DFT results

With Ziman's formula (on r²SCAN's electron-phonon coupling, with PBEsol's spin-orbit correction), we obtain for Cd₂CuHf (I4/mmm) a rise of the phonon-limited resistivity with temperature at 300 K of 0.346 % per K.